[RPBE on r²SCAN geometries] CuAl2 (I4/mcm), Mg on Cu's site, rich limits set by the pure elements or spontaneous vacancies, ignoring other compounds (remark: not checked against measurements): defect formation energy of dissolved Mg, Cu-rich chemical potentials, bulk Mg reference = 1.48 eV, defect formation energy of dissolved Mg, Al-rich chemical potentials, bulk Mg reference = 1.02 eV
[PBEsol on r²SCAN geometries] NiAl (nickel monoaluminide) (#221), W_{Ni} (remark: not checked against measurements): E_sol(W), μ_W = E_bulk(W), μ_Ni = E_bulk(Ni) = 2.69 eV
[r²SCAN+rVV10 on r²SCAN geometries] added zinc atom in densified amorphous SiO₂, charge state +1, EF at midgap, averaged over the lowest-energy site of each cell (remark: not checked against measurements; the glass is a bond-switching model): formation energy with μ_Zn = E(bulk Zn) = 2.01 eV, insertion energy relative to an isolated Zn atom = 0.33 eV
[optB86b-vdW on r²SCAN geometries] RuAl (ruthenium monoaluminide) (#221), Pd_{Al} (remark: not checked against measurements): E_sol(Pd), μ_Pd = E_bulk(Pd), μ_Al = E_bulk(Al) = 2.18 eV
[PBEsol on r²SCAN geometries] WN (tungsten mononitride) (#221), Ru_{N} (remark: not checked against measurements): Ru impurity formation energy, referenced to bulk Ru and N₂ = 2.84 eV
[r2SCAN] MoC (molybdenum monocarbide) (#187), Al_{C} (remark: not checked against measurements): defect formation energy of dissolved Al, carbon chemical potential from diamond, Al from its bulk = 5.50 eV
[r²SCAN on r²SCAN+rVV10 geometries] amorphous Si₂₈B₂₄N₅₄C₈H₁₀ cell representing SiBCN with 8 at.% H, one Ar atom, min.-energy site, 1 cell, d(center–nearest atom) = 2.98 Å in pristine glass, min. contact d(Ar···H) = 2.99 Å (remark: not checked against measurements; the glass is a bond-switching model): E(host + dissolved gas) − E(host) − E(free gas) = -0.05 eV
[RPBE on rescaled r²SCAN geometries] PtAl₂ (platinum dialuminide) (#225), Nᵢ, N absorbed from N₂ gas into its preferred site, coordinated to 4 Al and 1 Pt (remark: not checked against measurements; a lower, broken-up form of the interstitial isn't counted): solution energy E_sol excluding zero-point energy = 1.57 eV, solution energy with zero-point vibrational energy (ZPVE) evaluated at the r2SCAN level = 1.58 eV
[r²SCAN on r²SCAN+rVV10 geometries] amorphous phase of Ta₂O₅, one H2 molecule, min.-energy site, 1 cell, d(center–nearest atom) = 2.5 Å in pristine glass, min. contact d(H···O) = 2.18 Å (remark: not checked against measurements; a learned potential made the glass): E(host + dissolved gas) − E(host) − E(free gas) = 0.04 eV
[r2SCAN] Ta2C (P-3m1), Ag on Ta's site (remark: not checked against measurements): E_sol(Ag), μ_Ag = E_bulk(Ag), μ_Ta = E_bulk(Ta) = 4.03 eV
[HSE06 on r²SCAN geometries] Bi atom inserted into amorphous Al₂O₃, charge state +1, EF at midgap, averaged over the lowest-energy site of each cell (remark: not checked against measurements; a learned potential made the glass): insertion energy relative to an isolated Bi atom = 0.44 eV
[r2SCAN] an extra Cu atom in amorphous GeO2, charge 0, mean over cells' lowest sites (remark: not checked against measurements; a learned potential made the glass): formation energy with μ_Cu = E(bulk Cu) = 1.45 eV, insertion energy relative to an isolated Cu atom = -2.44 eV